According to r2SCAN, Fe migration by the interstitial mechanism in Sc2O3 (bixbyite, charge +1, unpaired electrons: 3) (remark: this method missed its lab check) has an E$_m$ (3D) of 1.28 eV.
At the r2SCAN level, Be migration by the interstitial mechanism in Y2O3 [Ia-3] (bixbyite, charge +2) shows an E$_m$ (3D) of 2.00 eV.
At the r2SCAN level, diffusion of the Pd$_\text{Ti}$-V$_\text{Ti}$ complex in rocksalt TiC (remark: The search reached its limit of time before it had tried every likely hop, so a lower path is likelier than usual; The C atoms round a vacancy of Ti can bond to each other in many ways, of which a search meets only some) shows an E$_m$ (3D) of 6.43 eV and an energy at the top of the highest solute-atom jump of 4.42 eV.
At the r2SCAN level, diffusion of interstitial bromine in rutile GeO$_2$ (q = +1) shows a migration energy along [0 0 1] of 0.79 eV and a 3D migration energy E$_m$ (upper bound) of 1.37 eV.
According to r2SCAN on a learned potential's paths, nitrogen vacancy migration in hexagonal Ti$_2$InN [P6$_3$/mmc] (path: the easiest) has an E$_m$ of 3.32 eV.
According to r2SCAN, diffusion of interstitial argon in wurtzite GaN (q = 0) has a migration barrier within the (0 0 1) plane of 1.19 eV and a 3D migration energy E$_m$ (upper bound) of 1.83 eV.
At the r2SCAN+rVV10 on a learned potential's paths level, europium vacancy migration in hexagonal Eu$_4$OBr$_6$ [P6$_3$mc] (ion charge: 2, path: the easiest) shows an E$_m$ of 1.78 eV.
At the r2SCAN level, diffusion of interstitial lithium in bulk 2H-WS$_2$ (q = +1) (remark: this method missed its lab check) shows a migration energy within the (0 0 1) plane of 0.54 eV.
At the r2SCAN level, diffusion of the Zn$_\text{Ca}$-V$_\text{Ca}$ complex in fluorite-type CaF$_2$ (q = -2) (remark: this method missed its lab check) shows an E$_m$ (3D) of 1.71 eV.
At the r2SCAN level, Mg migration by the interstitial mechanism in ZnSe (zinc-blende, charge +2) (remark: this method missed its lab check) shows an E$_m$ (3D) of 0.79 eV.
At the r2SCAN level, N migration by the interstitial mechanism in Y3Al5O12 [Ia-3d] (garnet, charge -1) shows a migration energy along [1 1 -1] of 0.96 eV and a 3D migration energy E$_m$ (upper bound) of 1.02 eV.
According to r2SCAN on a learned potential's paths, diffusion of interstitial copper in L12 Cu$_3$Al [Pm-3m] (path: the easiest) has an E$_m$ of 0.09 eV.
According to CCSD(T) embedded in RPA+, diffusion of interstitial helium in 4H-SiC (q = 0) (remark: this method missed its lab check) has a migration energy within the (0 0 1) plane of 2.19 eV.
At the RPA+ on HSE06's orbitals level, diffusion of interstitial hydrogen in rocksalt MgO (q = +1) (remark: this method missed its lab check) shows an E$_m$ (3D) of 0.42 eV.
According to CCSD(T) embedded in RPA+, diffusion of interstitial silver in β-Ga$_2$O$_3$ (q = +1) (remark: this method missed its lab check) has a migration energy along the [0 1 0] direction of 0.06 eV.
At the CCSD(T) embedded in RPA+ level, Ga migration by the interstitial mechanism in AlN (wurtzite, charge +3) (remark: this method missed its lab check) shows a migration energy within the (0 0 1) plane of 1.58 eV.